Simulation summary

| Crystal | Symmetry | Case | Functional | Remark | Result | experimental value |
|---|---|---|---|---|---|---|
| Fe2VCSn | P4/mmm, No. 123 | - | PET-OMat-S (machine-learned potential) | not the ground state | cell volume per atom 12.4 Å^3/atom | - |
| AgCu3 | C2/m | +2.4% biaxial strain in the (001) plane | r2SCAN | - | longest Ag–neighbour distance in the first coordination sphere 2.737 Å; strain along the (001) plane normal -3.635 % | - |
| PtAl4Sn | P4/mmm, No. 123 | - | PBEsol | - | D(E) averaged from about 0.2 eV below to about 0.2 eV above EF 0.268 states/eV per atom | - |
| Fe6Ga2Al | C2/m | - | PBEsol | - | formation enthalpy -0.14 eV/atom | - |
| MoSe2 | P-6m2, No. 187 | at 1 GPa | HSE06+D3 | - | lattice parameter a 3.250 Å; cell length c 6.992 Å; mass density 6.592 g/cm3; nearest-neighbor distance averaged over all atoms 2.502 Å; minimum first-shell coordination distance d_min of Se 2.502 Å; longest Se–neighbour distance in the first coordination sphere 2.502 Å | MoSe2 (2H, P63/mmc) at ambient pressure: density 6.9 g/cm³ |
| Ba3Ta2CrO9 | P-3m1, No. 164 | +2% uniaxial strain along [0001] | r2SCAN | - | cell volume per atom 13.4 Å^3/atom | - |
| C8H6N2O2S4 | P-1, No. 2 | at 1.5 GPa | HSE06+D3 | - | average electron effective mass 0.87 m_0 | - |
| Co2Ru4Ni6Cu3 | C2/m, No. 12 | -2.25% uniaxial strain along [010], other dimensions held | r2SCAN | - | D(E) averaged from about 0.4 eV below to about 0.4 eV above EF 0.925 states/eV per atom; spin polarization P close to the Fermi level -29.21 %; largest single-site spin moment (m_max) 1.633 Bohr magnetons | - |
| Ba2CrNbO6 | Fm-3m, No. 225 | -1.6% uniaxial strain along [111] | HSE06 | not the ground state | theoretical band-gap energy 3.18 eV | - |
| Na2SrSe2 | P-3m1, No. 164 | -1% biaxial strain in the (11-20) plane | PBEsol+D3(BJ) | - | mh* (harmonic average over directions) 0.697 m_0; strain-induced change in total energy 1.200 meV per atom; average in-plane stress (σxx + σyy)/2 (tensile > 0) -0.697 GPa | - |
| RbBeAs | P63/mmc, No. 194 | on the lattice of RbBeP | PBEsol | - | bulk modulus 58 GPa | - |
| SrTiSb2O8 | C2/c, No. 15 | - | r2SCAN | - | cell volume per atom 15.1 Å^3/atom | - |
| Ti4CN | Cmmm, No. 65 | on the lattice of Hf4CN | optB88-vdW | - | theoretical band-gap energy 0.00 eV | - |
| ScHf5 | Cm, No. 8 | at 1 GPa | OFR2 | - | D(E) averaged from about 0.2 eV below to about 0.2 eV above EF 0.671 states/eV per atom | - |
| MnCoF6 | R-3 | - | r²SCAN+rVV10 | - | average electron effective mass 4.77 m_0 | - |
| α-Mg2C3 | - | +2% biaxial strain in the (001) plane, other dimensions held | r2SCAN | - | average electron effective mass 0.47 m_0 | - |
| Cu2ZnGeS4 | Ama2, No. 40 | - | MACE-MPA-0 (machine-learned potential) | - | formation enthalpy -0.45 eV/atom | - |
| Pd5Pt | P-62m | - | r2SCAN | - | bulk modulus 196 GPa | - |
| NbMoSe4 | Pm, No. 6 | - | r²SCAN+D3(BJ) | - | cell volume per atom 21.0 Å^3/atom | - |
| Na2BaSrB2O6 | Cm | -2% biaxial strain in the (100) plane | HSE06 | - | average electron effective mass 0.52 m_0 | - |
| Rb3KCu2As2 | Pm, No. 6 | on the lattice of Rb3KCu2P2 | DD-PBE0 | - | theoretical band-gap energy 2.00 eV | - |
| Na4SrAs2 | R-3m, No. 166 | - | DD-r²SCANH | - | theoretical direct gap Eg,dir 1.403 eV | - |
| Sn3As4 | P-43m | at 3 GPa | r2SCAN | - | theoretical direct gap Eg,dir 0.948 eV | - |
| Cs2RhI5 | P4/mmm, No. 123 | - | PBEsol+DMFT | - | largest local d moment surviving at long times in the paramagnet 0.244 Bohr magnetons; instantaneous d-shell moment (maximum over sites) 1.150 Bohr magnetons; quasiparticle mass enhancement factor m*/mb 1.165 | - |
| SiHBr3 | P63, No. 173 | at 8 GPa | rVV10 | - | cell volume per atom 21.0 Å^3/atom | - |
| C7H11NO4 | P21 | at 2 GPa | r²SCAN+D3(BJ) | - | longest N–neighbour distance in the first coordination sphere 1.464 Å; volumetric strain -8.221 % | - |
| CaCu2O3 | Pmmn, No. 59 | +1% biaxial strain in the (001) plane, other dimensions held | HSE06 | - | D(E) averaged from about 0.4 eV below to about 0.4 eV above EF 0.203 states/eV per atom; strain-induced change in total energy 1.911 meV per atom; average in-plane stress (σxx + σyy)/2 (tensile > 0) 2.401 GPa | - |
| FeIr7 | Fm-3m | - | r²SCAN-L | - | theoretical band-gap energy 0.00 eV | - |
| Sr3NiBi2O9 | P-3m1, No. 164 | - | MACE-MPA-0 (machine-learned potential) | without LO-TO splitting | maximum zone-center phonon frequency (no LO-TO splitting) 679 cm-1 | - |
| Ni3Co3Ga2 | Pmmm, No. 47 | +3.6% biaxial strain in the (001) plane | PBEsol | - | longest Ga–neighbour distance in the first coordination sphere 2.592 Å; strain along the (001) plane normal -4.852 % | - |
| In2Al3As4Sb | Imm2, No. 44 | - | LAK | - | theoretical band-gap energy 0.94 eV | - |
| Ti2NbAl5 | I4/mmm, No. 139 | - | r2SCAN | - | D(E) averaged from about 0.2 eV below to about 0.2 eV above EF 0.570 states/eV per atom; Hill-averaged shear modulus GH 85.01 GPa; aggregate Young's modulus Y (VRH) 208.8 GPa; elastic stiffness coefficient c11 201.0 GPa; elastic stiffness coefficient c12 101.4 GPa; elastic stiffness coefficient c13 82.91 GPa | - |